Simulation summary

formula & space group & system & functional & remark & result \\
\hline
MgN6 & Fddd & - & PBEsol & - & lowest optical-branch frequency at the BZ center (negative for an imaginary mode) 20.88 1/cm; average electronic part of the relative permittivity 2.254; long-wavelength index of refraction (isotropic average) 1.501 \\
In2Ga2Se3Te & R3m, #160 & - & rVV10 & - & lowest optical-branch frequency at the BZ center (negative for an imaginary mode) 19.09 1/cm \\
Cu2Co & P-3m1, #164 & - & r2SCAN & doubtful & enthalpy of formation 0.22 eV atom⁻¹ \\
FrYSe2 & R-3m, #166 & uniaxial strain ε = +1.6% along [11-20] & HSE06 & - & calculated min. direct gap 3.019 eV; strain energy per atom 1.419 meV atom⁻¹; applied uniaxial stress (σ > 0 for tension) 0.846 GPa \\
MgSnAsSb & R3m & - & SevenNet-l3i5 (machine-learned potential) & - & single-crystal elastic constant C44 6.15 GPa; Poisson's ratio (Voigt–Reuss–Hill average) 0.370; longitudinal wave speed cL in a polycrystal 3.353 km/s; polycrystalline transverse sound velocity 1.522 km/s; elastic Debye temperature θD 161.6 K \\
Rh2Al3 & P-3m1 & - & MACE-MPA-0 (machine-learned potential) & without LO-TO splitting & highest Γ-point phonon frequency 321 1/cm \\
Zn3Si2GeP6 & C2, #5 & - & PBEsol & - & V/N 19.0 Å³ per atom \\
Sr2AsI & R-3m, #166 & uniaxial strain ε = +1.5% along [1-100] & HSE06 & without LO-TO splitting & highest Γ-point phonon frequency 152 1/cm \\
Hf4AuN2S & P-6m2, #187 & - & PBEsol & - & enthalpy of formation -1.44 eV atom⁻¹ \\
V3Mo2Rh & P4/mmm, #123 & - & HSEsol+SOC & - & density of states within about 0.2 eV of the Fermi energy 0.455 states/eV per atom \\
TaPd & P4/nmm, #129 & uniaxial strain ε = +1.6% along [100] & HISS & without LO-TO splitting & highest Γ-point phonon frequency 210 1/cm \\
PbSiTeO6 & P312, #149 & at the lattice parameters of PbGeTeO6 & LDA & - & average electronic part of the relative permittivity 4.376; long-wavelength index of refraction (isotropic average) 2.092; birefringence n∥ − n⊥ relative to the optic axis -0.030 \\